First-principles data

Q: What does SevenNet-l3i5 (machine-learned potential) give for Lu4NO3 (Pm-3m)?
A: The volume is 12.8 Å^3/atom.

Task: estimate the PET-OMat-S+D3(BJ) (machine-learned potential) result for As2SSe2 (R-3m) (+1.2% uniaxial strain along [11-20]).
Answer: volume 21.8 Å^3/atom

Task: estimate the B1WC result for Be3 Mg1 Se4 (P-43m) (+1.5% biaxial strain in the (001) plane).
Answer: volume 19.2 Å^3/atom

Task: estimate the MACE-MPA-0 (machine-learned potential) result for BaSr3O3 (Imm2) (-0.5% biaxial strain in the (001) plane).
Answer: volume 28.9 Å^3/atom

Q: What does r2SCAN+rVV10 give for Mo2 Se8 Ta1 V1 (P3m1) (+0.75% uniaxial strain along [11-20])?
A: The volume is 21.2 Å^3/atom.

Task: estimate the r²SCAN result for Ge4 V1 W1 (C2/m) (-0.8% biaxial strain in the (100) plane).
Answer: volume 14.6 Å^3/atom

Task: estimate the OFR2 result for Cu1 Mo1 Ti2 (Fm-3m).
Answer: volume 14.7 Å^3/atom

Q: What does HSE give for Ba1 Ge2 Te3 (P-3m1)?
A: The volume is 31.7 Å^3/atom.

Q: What does r²SCAN give for N1 O1 Zr4 (I41md)?
A: The volume is 16.1 Å^3/atom.

Q: What does r2SCAN+rVV10 give for In1 Y2 Zn2 (P4/mbm)?
A: The volume is 22.4 Å^3/atom.

Task: estimate the GGA-PBEsol result for Cl1 H1 Li2 (R-3m) (+1% biaxial strain in the (0001) plane).
Answer: volume 13.0 Å^3/atom

Task: estimate the GGA-PBEsol result for AgCu7 (Fm-3m).
Answer: volume 12.1 Å^3/atom